First-principles data

With revPBE, we obtain for a neutral Ge-on-Si antisite (site 1 of 2) in GeSi3O8 [Cmmm] (24-atom cell) a calculated widest gap near the Fermi level of 3.821 eV and a calculated gap between filled and empty levels of 3.821 eV.